Simulation summary

At the HSE06 ΔSCF on r2SCAN geometries level, silicon at the gallium position neighboring zinc at the gallium position (Si_Ga–Zn_Ga) in hexagonal GaN (charge 0, atom: N with 1 Si at 1.74 Å, 2 Ga at 1.96 to 1.97 Å and 1 Zn at 2.10 Å, 1.7 Å from the defect) (remark: such values missed their lab check) shows a core-level N 1s binding-energy shift (relative to the perfect crystal) of 0.04 eV.
At the r2SCAN ΔSCF on r2SCAN+rVV10 geometries level, an N atom (bonded to N and O) of intact adsorbed N2O on F-terminated amorphous HfO₂ (6.7 F nm⁻²) (adsorbate coverage of 0.84 per nm²) (remark: not checked against measurements; one small patch, and a learned potential made the glass; the surface is metastable, as it has a lower form; less sure, as electrons probably drifted into a level that the hole pulls down) shows a core-level N 1s binding-energy shift (relative to N bonded to N and O in gaseous N2O) of -0.50 eV and a final-state (screening) part of the N 1s shift (relative to N bonded to N and O in gaseous N2O) of -1.62 eV.
According to PBEsol ΔSCF on r2SCAN+rVV10 geometries, an N atom (bonded to 2 H and Si, and to Cu of the surface) of intact adsorbed SiMe3(NH2) on pristine copper (111) substrate (adsorbate coverage of 1.14 per nm²) (remark: not checked against measurements) has a core-level N 1s binding-energy shift (relative to N bonded to 2 H and Si in gaseous SiMe3(NH2), after adding the adsorbate-free surface's work function) of -0.31 eV.
At the r2SCAN ΔSCF level, nitrogen at the oxygen position neighboring titanium at the gallium position (N_O–Ti_Ga) in monoclinic Ga₂O₃ (charge 0, on the O site with 3 Ga at 1.84 to 1.94 Å and the Ga site with 6 O at 1.94 to 2.07 Å, atom: N with 1 Ti at 1.80 Å and 2 Ga at 1.85 Å, part of the defect) (remark: such values missed their lab check) shows a core-level N 1s binding-energy shift (relative to N on O's site at charge -1) of 0.50 eV, an initial-state part of the N 1s shift (relative to N on O's site at charge -1) of 0.58 eV and a final-state (screening) part of the N 1s shift (relative to N on O's site at charge -1) of -0.08 eV.
At the HSE06 ΔSCF level, an N atom (bonded to 2 Si at 1.73 to 1.76 Å and 1 P at 1.76 Å; bonded to the added P; 1.9 Å into the amorphous Si3N4 from the interface) at a Si dangling bond (backed by three N) with P in place of the Si (charge 0; 2.1 Å into the amorphous Si3N4 from the interface) in a stack of Si₃N₄ capped with SiO₂ (remark: atoms' shifts narrowly missed their lab check; one small model of the interface) shows a core-level N 1s binding-energy shift (relative to the same atom without the defect) of 0.01 eV.
According to r2SCAN ΔSCF on r2SCAN+rVV10 geometries, an N atom (bonded to 2 C and Hf, and to Ta of the surface; N-C 1.47 to 1.49 Å, N-Hf 2.28 Å, N-surface Ta 2.32 Å; one of 2 alike) of intact adsorbed Hf(NEtMe)4 on clean cubic TaN(100) in a distorted geometry (adsorbate coverage of 0.65 per nm²) (remark: not checked against measurements; the thin slab distorts; the surface is metastable, as it has a lower form; the slab is probably too thin, so it may be 0.4 eV off; the hole is probably overscreened in this small cell) has a core-level N 1s binding-energy shift (relative to N bonded to 2 C and Hf in gaseous Hf(NEtMe)4, after adding the adsorbate-free surface's work function) of -0.27 eV and a final-state (screening) part of the N 1s shift (relative to N bonded to 2 C and Hf in gaseous Hf(NEtMe)4, after adding the adsorbate-free surface's work function) of -1.85 eV.
According to r2SCAN ΔSCF on r2SCAN+rVV10 geometries, an N atom (bonded to 2 C and Hf) of intact adsorbed HfCp(NMe2)3 on dried amorphous SiO2, with strained, exposed Si and 1.4 free OH per nm² (coverage 0.69 per nm²) (remark: not checked against measurements; one small patch, and a learned potential made the glass; the surface is metastable, as it has a lower form; partly dissociated, with a bond stretched by over 18%) has a core-level N 1s binding-energy shift (relative to N bonded to 2 C and Hf in gaseous HfCp(NMe2)3, a mean over 3 such atoms) of 1.42 eV, an initial-state part of the N 1s shift (relative to N bonded to 2 C and Hf in gaseous HfCp(NMe2)3, a mean over 3 such atoms) of 2.17 eV and a final-state (screening) part of the N 1s shift (relative to N bonded to 2 C and Hf in gaseous HfCp(NMe2)3, a mean over 3 such atoms) of -0.75 eV.
According to PBEsol ΔSCF on r2SCAN+rVV10 geometries, an N atom (bonded to 2 C and Hf, and to Al of the surface; one of 2 alike) of intact adsorbed Hf(NMe2)4 on AlN(0001) with a 3:4 ratio of adsorbed F to top-layer Al (adsorbate coverage of 1.00 per nm²) (remark: not checked against measurements; the slab has an unscreened polarization field; partly dissociated, with a bond stretched by over 18%; a bond of the surface opens) has a core-level N 1s binding-energy shift (relative to N bonded to 2 C and Hf in gaseous Hf(NMe2)4) of 1.61 eV.
According to RPBE ΔSCF on r2SCAN+rVV10 geometries, an N atom (bonded to C and Ta, and to Ir of the surface) of intact adsorbed Ta(NtBu)(NEt2)3 on pristine iridium (111) substrate (adsorbate coverage of 0.63 per nm²) (remark: not checked against measurements) has a core-level N 1s binding-energy shift (relative to N bonded to C and Ta in gaseous Ta(NtBu)(NEt2)3, after adding the adsorbate-free surface's work function) of 0.79 eV.
According to r2SCAN ΔSCF on r2SCAN+rVV10 geometries, an N atom (bonded to N and C, and to Zr of the surface) of intact adsorbed benzotriazole on clean m-ZrO₂(-111) (adsorbate coverage of 0.75 per nm²) (remark: not checked against measurements; less sure, as electrons probably drifted into a level that the hole pulls down) has a core-level N 1s binding-energy shift (relative to N bonded to N and C in gaseous benzotriazole) of 0.66 eV and a final-state (screening) part of the N 1s shift (relative to N bonded to N and C in gaseous benzotriazole) of -1.56 eV.
According to RPBE ΔSCF on r2SCAN+rVV10 geometries, an N atom (bonded to 3 C, and to Co of the surface) of intact adsorbed NEt3 on bare Co(0001) (coverage 1.19 per nm²) (remark: not checked against measurements; the hole is probably overscreened in this small cell) has a core-level N 1s binding-energy shift (relative to N bonded to 3 C in gaseous NEt3, after adding the adsorbate-free surface's work function) of 0.31 eV.
According to HSE06 ΔSCF, an N atom (bonded to 1 H at 1.02 Å and 2 Si at 1.67 to 1.72 Å; 5.7 Å from the defect's centre; 1.5 Å into the amorphous Si3N4 from the interface) at an N vacancy (charge -1; 1.2 Å into the amorphous Si3N4 from the interface) in a stack of Si₃N₄/Si(111) interface (remark: atoms' shifts narrowly missed their lab check; one small model of the interface) has a core-level N 1s binding-energy shift (relative to the same atom without the defect) of -0.32 eV.
At the r2SCAN ΔSCF on r2SCAN+rVV10 geometries level, an N atom (in C12H29N3Ta; bonded to 2 C and Ta) of the adsorbed product of the step Ta(NtBu)(NEt2)3 → Ta(NtBu)(NEt2)2* + NEt2* on clean (100)-oriented TiN surface (adsorbate coverage of 0.86 per nm²) (remark: not checked against measurements; the product may have lower forms; the hole is probably overscreened in this small cell) shows a core-level N 1s binding-energy shift (relative to N bonded to 2 C and Ta in gaseous Ta(NtBu)(NEt2)3, after adding the adsorbate-free surface's work function) of -0.93 eV and a final-state (screening) part of the N 1s shift (relative to N bonded to 2 C and Ta in gaseous Ta(NtBu)(NEt2)3, after adding the adsorbate-free surface's work function) of -1.73 eV.
At the PBEsol ΔSCF on r2SCAN+rVV10 geometries level, an N atom (bonded to 2 C and Hf, and to Ti of the surface; one of 2 alike) of intact adsorbed HfCp(NMe2)3 on clean C54-TiSi₂(001) (adsorbate coverage of 0.64 per nm²) (remark: not checked against measurements; the thin slab distorts; the surface is metastable, as it has a lower form; partly dissociated, with a bond stretched by over 18%; at best metastable, as a reacted form is lower) shows a core-level N 1s binding-energy shift (relative to N bonded to 2 C and Hf in gaseous HfCp(NMe2)3, a mean over 3 such atoms, after adding the adsorbate-free surface's work function) of -0.52 eV.
At the PBEsol ΔSCF on r2SCAN+rVV10 geometries level, an N atom (in C4H12N2Sb; bonded to 2 C and Sb; one of 2 alike) of the adsorbed product of the step Si-H* + Sb(NMe2)3 → Si-Sb(NMe2)2* + HNMe2 on (2×1)-reconstructed Si(100) surface with each dimer atom capped by one H (adsorbate coverage of 0.85 per nm²) (remark: not checked against measurements; the product may have lower forms; less sure, as electrons probably drifted into a level that the hole pulls down) shows a core-level N 1s binding-energy shift (relative to N bonded to 2 C and Sb in gaseous Sb(NMe2)3) of -0.88 eV.
At the PBEsol ΔSCF on r2SCAN+rVV10 geometries level, an N atom (bonded to 3 H, and to Si of the surface; donating 2 H bonds to Cl) of intact adsorbed NH3 on Si₀.₅Ge₀.₅(100)-(2×1):Cl with one Cl per dimer atom (adsorbate coverage of 0.82 per nm²) (remark: not checked against measurements; one random arrangement of the alloy) shows a core-level N 1s binding-energy shift (relative to N bonded to 3 H in gaseous NH3) of -0.07 eV.
According to PBEsol ΔSCF on r2SCAN+rVV10 geometries, an N atom (bonded to 2 C and Ti; one of 2 alike) of intact adsorbed Ti(NMe2)4 on pristine aluminum (111) substrate (adsorbate coverage of 0.91 per nm²) (remark: not checked against measurements; partly dissociated, with a bond stretched by over 18%; the hole is probably overscreened in this small cell) has a core-level N 1s binding-energy shift (relative to N bonded to 2 C and Ti in gaseous Ti(NMe2)4, after adding the adsorbate-free surface's work function) of -0.37 eV.
According to PBEsol ΔSCF on r2SCAN+rVV10 geometries, an N atom (in C6H18N3Si; bonded to 2 C and Si, and to Pd of the surface; one of 2 alike) of reacted SiH(NMe2)3 (split into C6H18N3Si (on Pd) and H (on Pd)) on pristine palladium (111) substrate (adsorbate coverage of 0.95 per nm²) (remark: not checked against measurements; other products may be lower) has a core-level N 1s binding-energy shift (relative to N bonded to 2 C and Si in gaseous SiH(NMe2)3, after adding the adsorbate-free surface's work function) of 0.25 eV.
According to PBEsol ΔSCF on r2SCAN geometries, nitrogen at the oxygen position neighboring zirconium at the scandium position (N_O–Zr_Sc) in cubic Sc₂O₃ (space group Ia-3) (charge -2, on the Sc site with 6 O at 2.08 to 2.16 Å, atom: N with 3 Sc at 2.07 to 2.10 Å and 1 Zr at 2.10 Å, part of the defect) (remark: such values missed their lab check) has a core-level N 1s binding-energy shift (relative to N on O's site at charge -1) of 0.07 eV.
According to HSE06 ΔSCF, an N atom (bonded to 2 Si at 1.74 to 1.75 Å and 1 Ga at 1.96 Å; 0.0 Å from the defect's centre; 1.3 Å into the amorphous Si3N4 from the interface at the metal face (0001) of Al0.25Ga0.75N) at an N dangling bond (backed by two Si and one Ga) (charge 0; spin moment 1 μB; 1.3 Å into the amorphous Si3N4 from the interface at the metal face (0001) of Al0.25Ga0.75N) in a stack of Al₀.₂₅Ga₀.₇₅N with Si₃N₄ films on its polar faces (remark: atoms' shifts narrowly missed their lab check; one small model of the interface; the mean of any spin-split line; the carrier is trapped on other atoms nearby; includes this model's interface dipole) has a core-level N 1s binding-energy shift (relative to the mean line inside the Al0.25Ga0.75N without the defect) of -0.43 eV.
According to PBEsol ΔSCF on r2SCAN geometries, carbon at the boron position neighboring carbon at the boron position (C_B–C_B) in c-BN (charge 0, atom: N with 3 B at 1.48 to 1.49 Å, 2.3 Å from the defect) (remark: such values missed their lab check) has a core-level N 1s binding-energy shift (relative to the perfect crystal) of -2.06 eV.
At the r2SCAN ΔSCF on r2SCAN+rVV10 geometries level, an N atom (in C8H24N4Ta; bonded to 2 C and Ta, and to Si of the surface) of reacted Ta(NMe2)5 (split into C8H24N4Ta (on Ni and Si) and C2H6N (on Ni and Si)) on clean NiSi(010) surface (indexed in Pnma with b as the shortest axis) (adsorbate coverage of 0.44 per nm²) (remark: not checked against measurements; the thin slab distorts; the surface is metastable, as it has a lower form; other products may be lower) shows a core-level N 1s binding-energy shift (relative to N bonded to 2 C and Ta in gaseous Ta(NMe2)5, a mean over 5 such atoms, after adding the adsorbate-free surface's work function) of 1.56 eV, an initial-state part of the N 1s shift (relative to N bonded to 2 C and Ta in gaseous Ta(NMe2)5, a mean over 5 such atoms, after adding the adsorbate-free surface's work function) of 3.54 eV and a final-state (screening) part of the N 1s shift (relative to N bonded to 2 C and Ta in gaseous Ta(NMe2)5, a mean over 5 such atoms, after adding the adsorbate-free surface's work function) of -1.98 eV.
According to r2SCAN ΔSCF, carbon at the silicon position neighboring titanium at the silicon position (C_Si–Ti_Si) in beta-Si₃N₄ (charge -2, atom: N with 1 C at 1.41 Å, 1 Si at 1.69 Å and 1 Ti at 1.92 Å, 1.4 Å from the defect) (remark: such values missed their lab check; the ground state's spin is unsure) has a core-level N 1s binding-energy shift (relative to the same site in the perfect crystal) of -1.48 eV, a core-level N 1s binding-energy shift (relative to the mean over N's sites in the perfect crystal) of -1.38 eV, an initial-state part of the N 1s shift (relative to the same site in the perfect crystal) of -1.01 eV and a final-state (screening) part of the N 1s shift (relative to the same site in the perfect crystal) of -0.47 eV.
According to PBEsol ΔSCF on r2SCAN+rVV10 geometries, an N atom (bonded to 2 H and C, and to Ru of the surface) of intact adsorbed MeNH2 on Ru(0001)-(1×1)-H with H in all fcc hollows (adsorbate coverage of 0.99 per nm²) (remark: not checked against measurements) has a core-level N 1s binding-energy shift (relative to N bonded to 2 H and C in gaseous MeNH2, after adding the adsorbate-free surface's work function) of -0.46 eV.